{"formula": "orthorhombic MgSiN2", "sg": "Pna21", "case": "(100) surface, 13.2 Å film", "xc": "PET-OMat-S (machine-learned potential)", "surface energy [J/m²]": 1.87}
{"formula": "trigonal KRbAl₂Ge₂O₈", "sg": "#143", "case": "H on the O site (H_O) (site 3 of 4), H doping level: 12.5%", "xc": "RPBE", "net spin moment of the cell [μB]": 1, "largest spin moment on one atom [μB]": 0.191}
{"formula": "In4Te2SeS", "sg": "P3m1", "case": "Sb substituting for S, 1 in 4", "xc": "vdW-DF-C09", "remark": "doubtful", "net spin moment of the cell [μB]": 0.284, "largest spin moment on one atom [μB]": 0.056}
{"formula": "Ti2N2ClBr", "sg": "Pmm2", "xc": "r²SCAN+rVV10", "remark": "doubtful", "hole mass (harmonic mean over directions) [m_e]": 0.356}